AgAlSe2(101) surface (space group P4_2/m), 17.2 Å slab; HSE06 hybrid DFT; mean nearest-neighbor separation 2.409 Å; distance between the top and bottom atomic planes of the slab 16.48 Å; minimum interatomic distance 2.276 Å
WMo5Co7 (space group R3m), Nb substituting for W, 1 in 4; r2SCAN meta-GGA (remark: doubtful); substitutional energy -0.5 eV
ordered CdS0.5Se0.125Te0.375 (space group Cm); BEEF-vdW; calculated largest energy gap near the Fermi level 0.224 eV; calculated gap between the highest occupied and lowest unoccupied levels 0.224 eV
Fr2RbLuF6 (space group Fm-3m); DFT (PBEsol); ν (Hill average) 0.324; polycrystalline P-wave velocity 2.804 km/s; transverse elastic wave velocity in the polycrystal 1.432 km/s; elastic Debye temperature θ_D 170.4 K
Ta4NbC4 (space group I4/m), S substituting for C, 1 in 16; HSE06 hybrid DFT; mean density of states in a window of roughly ±0.4 eV centred on E_F 0.281 states/eV per atom
Nb2AlC MAX phase (space group P63/mmc), As substituting for Nb, 1 in 16; r2SCAN+D3(BJ)-ATM+SOC; mean density of states in a window of roughly ±0.4 eV centred on E_F 0.370 states/eV per atom
Ca3PdCu, (010)-cut slab, roughly 8 angstroms thick, using the ordered phase's crystallographic axes, outermost calcium atoms replaced by strontium; r2SCAN meta-GGA; calculated bandgap 0.0 eV
Fr2PtTe2 (space group Immm), neutral Fr interstitial, 35-atom cell, from the pure elements; r2SCAN+rVV10; formation enthalpy 1.9 eV